Simulation summary

formula & symmetry & case & theory & remark & result \\
\hline
Sb atom dissolved interstitially in amorphous SiO$_2$ & - & 0 charge state, average over supercells & r²SCAN+rVV10 on r²SCAN geometries & not checked against measurements; a learned potential made the glass & migration barrier over 10 Å from the lowest-energy site 1.62 eV \\
clean W(110) & - & MoCl5 adsorbed on a full inhibitor layer of pyrrole (bound by pyrrole → C4H4N* + ½ H2; 4.7 per nm²), simulation cell cross-section 1.48 nm² & transition-state theory on optB88-vdW//r²SCAN+rVV10 & not checked against measurements; each molecule is taken to wait as the bound ion; the adsorbed precursor is ionized, so this holds only at about one per cell; with estimated vibrations & Arrhenius activation energy for molecular desorption (400 °C) 1.87 eV; decadic logarithm of the molecular desorption rate constant in s⁻¹ at 250 °C -1.2; decadic logarithm of the molecular desorption rate constant in s⁻¹ at 400 °C 2.9; decadic logarithm of the molecular desorption rate constant in s⁻¹ at 550 °C 5.4 \\
polar orthorhombic (Pca21) ZrO2 with Sc on 3.12% of the cation sites and Ta on 3.12% of the cation sites & - & stress-free, one quasi-random Zr30ScTaO64 cell, uniform polarization reversal through the tetragonal structure & HSE06 on r²SCAN+rVV10 geometries & - & computed band gap E$_g$ (at the transition state) 5.50 eV \\
a-SiO$_2$ (normal density, bond-switching model) & - & one N2 molecule, bottleneck of one cell, ring = 7 Si + 7 O, d(bottleneck center–nearest atom) = 2.38 Å in the unperturbed host, guest–host d$_{min}$ = 2.55 Å for N···O & r²SCAN+rVV10 & this method missed its lab check on average over such films; the glass is a bond-switching model & gas permeation barrier, taken as the maximum insertion energy along the easiest path through the glass with respect to the free gas 0.57 eV; activation energy for diffusion, from the most stable site to the top of the easiest path through the glass 0.85 eV; change in the permeation barrier due to zero-point motion 0.05 eV \\
cubic indium monophosphide & F$\bar{4}$3m & Co-on-In substitution, defect charge -1, spin moment 3 μ$_B$, concentration 1·10²⁰ cm⁻³, neglecting scattering by free electrons and holes & HSE06 (partly with r²SCAN force constants) + T-matrix and Boltzmann transport & the same calculation in r2SCAN missed its lab check on dopants that give free carriers; the defect's scattering is probably a little low; leaves out scattering by the defect's spin or reorientation & average phonon-defect scattering rate at 0.5 THz due to force-constant changes only 0.011 ns⁻¹; average phonon-defect scattering rate at 1 THz due to force-constant changes only 0.22 ns⁻¹; average phonon-defect scattering rate at 1.5 THz due to force-constant changes only 1.4 ns⁻¹; average phonon-defect scattering rate at 2 THz due to force-constant changes only 12 ns⁻¹; average phonon-defect scattering rate at 3 THz due to force-constant changes only 8.0 ns⁻¹ \\
an extra Li atom in hydrogenated amorphous silicon carbonitride (SiCN:H) with 21% H & - & mean over cells' lowest sites & r²SCAN+rVV10 on r²SCAN geometries & not checked against measurements; the glass is a bond-switching model; the guest binds to a flaw of the glass in some cells; charge or spin leaves the guest in some cells & trap level E$_t$ − E$_v$ (0/+) 1.54 eV \\
otherwise H-passivated Si(001)-2×1 surface & - & reaction SiH4(g) → SiH3* + H* (dissociative adsorption; SiH3 goes to the Ge atom and H to the Si atom) at the two atoms of one dimer (bare Si and bare Ge), periodic surface cell, 2.36 nm² & ωB97M-V//r²SCAN+rVV10 with a CCSD(T) cluster correction & r2SCAN+rVV10 missed its lab check on barriers & E$_a$ from the adsorbed state 0.40 eV; transition state energy with respect to the isolated reactants 0.07 eV; backward reaction barrier 2.27 eV; E$_a$,overall (largest energy increase from any state to a later one) 0.40 eV \\
Pca2_1 Hf$_{0.5}$Zr$_{0.5}$O$_2$ (110) slab in vacuum (5 cation layers) & - & polar c axis, layer-by-layer Hf/Zr ordering, no adsorbates & r²SCAN+rVV10 & the same calculation in HSE06 missed its lab check; the k-mesh can miss a band edge & ionization energy from the bulk VBM at the surface with the higher vacuum level 6.43 eV; ionisation potential from the bulk valence band maximum at the lower-vacuum-level face 6.16 eV \\
monoclinic (P21/c) ZrO2 with Y on 12.5% of the cation sites and compensating vacancies on 3.12% of the O sites & - & clamped to the polar phase's (111) plane at +2% biaxial strain, in its own lowest orientation, one quasi-random Zr28Y4O62 cell & DFT-PBEsol & not checked against measurements & average low-frequency dielectric constant at constant strain 21.4; static ε^S$_{33}$ in the film frame, long axis at ~55° and twofold axis at ~55° to the film normal, normal within the obtuse monoclinic angle 21.6; ε$_∞$ (mean) 5.25; minimum principal value of the static relative permittivity tensor at fixed strain 18.5; ε$_2$^S (static, ε$_1$^S ≤ ε$_2$^S ≤ ε$_3$^S, principal values) 22.1; largest principal static dielectric constant at fixed strain 23.6 \\
gas-phase reaction Ru(C2H5)Cp(CO) + SiF(OH)(OSiH3)2 → RuH(OSiF(OSiH3)2)(C2H5)Cp(CO) & - & second reactant: a molecular model of a silanol beside a fluoride; surface modeled: silica & ωB97X-D3(BJ) & - & Ru partial charge in the first reactant (Hirshfeld scheme) 0.29 e; R_H–O (reacting bond in reactant 2) 0.96 Å; H-O Mayer BO (reacting bond, reactant 2) 0.93 \\
dissociative ionization of gaseous Mn(OH) to Mn + OH⁺ + 2 e⁻ by electron impact & - & - & CCSD(T)//ωB97X-D3(BJ) & not checked against measurements & thermochemical threshold E$_{th}$(0 K) 16.27 eV \\
amorphous InGaZnO4 (cooled at 270 K/ps) & - & O atom (bonded to 2 In and 1 Ga at 1.84 to 2.19 Å), defect-free, quenched sample 3 & DFT-r2SCAN & such values missed their lab check; a learned potential made the glass & ¹⁷O quadrupolar coupling constant C_Q 4.14 MHz; quadrupolar asymmetry parameter η$_Q$ 0.36 \\
the gas-phase reaction Zn(OMe)2 + H2O → Zn(OH)(OMe) + MeOH & - & - & transition-state theory on ωB97M-V//PBE0-D3(BJ) & not checked against measurements; the saddle lies below the separated products; the reactants first form a complex; the barrier from the reactants' complex may be much higher & log10 k$_{eff}$ (s⁻¹) per molecule at 100 Pa co-reactant pressure and 200 °C 4.8; log10 k$_{eff}$ (s⁻¹) per molecule at 100 Pa co-reactant pressure and 300 °C 4.4; log10 k$_{eff}$ (s⁻¹) per molecule at 100 Pa co-reactant pressure and 400 °C 4.1 \\
D023 Al3Zr(114) / 7.7 Cl atoms per nm² / D023 Al3Zr(114) junction & - & listed from the bottom up, close-packed rows parallel, the two leads twinned & DFT-r2SCAN & an idealized interface; a lower structure may exist & average Bader charge of Cl atoms in the interlayer -0.83 e; shortest chlorine-aluminum distance 2.23 Å; shortest chlorine-zirconium distance 2.46 Å \\
the aqueous cleavage of the Si-N bond of Si(NHSiH3)2(OH)-NHSiH3 (a cluster model of silicon nitride) by HF with acetic acid & - & 3 further explicit waters, etchant at 1 mol/L, its parts already together, an alternative to the lowest path found, associative path & PBE0-D3(BJ)/SMD//B3LYP-D4 & this method missed its lab check; ωB97M-V's Si-N barriers are far below those from measured etch rates & Gibbs energy of activation at 25 °C taken as the largest increase from the reactants or any preceding minimum 42.0 kJ/mol \\
hydroxylated monoclinic ZrO2(-111), with 4.5 bridging OH per nm² & - & bis(ethylcyclopentadienyl)ruthenium adsorbed on a full inhibitor layer of trimethoxy(propyl)silane (bound by Si(nPr)(OMe)3 + H* → SiC5H13O2* + CH4O; 2.3 per nm²), 1.33 nm² cell, gas at 10 Pa & transition-state theory on ωB97M-V//r²SCAN+rVV10 & not checked against measurements; with estimated vibrations & log10 of the equilibrium fractional coverage by the intact molecule at 250 °C, ignoring reactions -7.7 \\
titanium disilicide (TiSi$_2$) & Fddd & no deviation from stoichiometry, a = shortest and c = longest cell edge & RPBE + transition-state theory with r²SCAN vibrations & the same calculation in r2SCAN missed its lab check on diffusion in compounds; leaves out a mechanism that could be faster; a lower path may exist & E$_a$ of the net-transport (non-tracer) diffusivity of Ti along a at 300 °C 4.72 eV; log₁₀(D$_a$ / cm² s⁻¹) for net Ti transport at 100 °C (non-tracer) -63.0; log₁₀(D$_a$ / cm² s⁻¹) for net Ti transport at 300 °C (non-tracer) -40.8; log₁₀(D$_a$ / cm² s⁻¹) for net Ti transport at 400 °C (non-tracer) -34.7 \\
gas-phase reaction HfCl4 + Si(OSiH3)3 → HfCl3 + SiCl(OSiH3)3 & - & second reactant: a molecular model of an E′ centre, which is a threefold Si with an unpaired electron; surface modeled: silica & PW6B95-D3(BJ)//ωB97X-D3(BJ) & not checked against measurements; strong spin-orbit coupling is left out & reaction enthalpy ΔH$_r$ (298 K) 3.5 kJ/mol \\
the aqueous cleavage of the Si-O bond of Si(OH)2-O in the ring Si(OH)2O(Si(OH)2O)2 (a cluster model of strained SiO2) by OH⁻ & - & 3 further explicit waters, etchant at 1 mol/L, associative path & ωB97M-V/SMD//B3LYP-D4 & this method missed its lab check; the change with temperature is unreliable & Gibbs energy of activation at 80 °C taken as the largest increase from the reactants or any preceding minimum 58.9 kJ/mol; per-bond log10 TST rate (rate in s⁻¹) for 1 M etchant at T = 80 °C 4.2 \\
amorphous Si2N2O with 1.7 NH2, 3.4 OH and 3.4 NH per nm² & - & surface Si atom (bonded to O and 3 N; 2.1 Å below the surface's top heavy atom) & r²SCAN ΔSCF on r²SCAN+rVV10 geometries & its lab check passed, but had no case like this; one small patch, and a learned potential made the glass; the surface is metastable, as it has a lower form & E$_B$(Si 2p3/2) (E$_{vac}$ = 0, calibrated to one experimental line) 107.15 eV; Si 2p3/2 relative binding energy (substrate line set to zero) 0.49 eV; ΔBE_initial(Si 2p3/2) vs. substrate peak 0.37 eV; final-state contribution to the Si 2p3/2 core-level shift relative to the substrate peak 0.12 eV \\
anatase-phase TiO$_2$ with 1 Ca substituted for Ti and 1 O atom removed in a cell of 16 formula units & - & lowest-energy configuration found, zero stress, space group Pm, axes of the ideal anatase cell with a ≤ b & PBEsol on r²SCAN+rVV10 geometries & this method missed its lab check; functionals give different space groups & ε$_∞$,aa 6.14; relative permittivity at optical frequencies for E ∥ b 6.38; electronic (ion-clamped) permittivity along c 5.86 \\
monoclinic cobalt diantimonide & - & r2SCAN-optimized geometry with lattice parameters b < a < c & PBEsol + Boltzmann transport with a constant relaxation time & the same calculation in r2SCAN missed its lab check on Hall coefficients for a constant mean free path; a component's sign depends on the scattering that is assumed & direction-averaged ordinary low-field Hall coefficient R$_H$ at 295 K (negative for electrons) 86.0 ×10⁻¹⁰ m³/C \\
gas-phase dissociative electron attachment e⁻ + SeMe(SMe) → SeMe⁻ + SMe & - & - & PBE0-D3(BJ)//ωB97X-D3(BJ) & not checked against measurements & thermochemical threshold E$_{th}$(0 K) 0.76 eV \\
aqueous conversion of [Ce(OH)(H2O)7]²⁺ (dodecahedral, doublet) to [Ce(OH)(H2O)6]²⁺ (pentagonal bipyramidal, doublet) & - & any H2O consumed or released counted as liquid water & r²SCAN-D4/SMD//B3LYP-D4 with no outer waters & not checked against measurements; Ce's f orbital was held fixed, which can move it by several kJ/mol & standard-state Gibbs free energy change (25 °C) 3.4 kJ/mol \\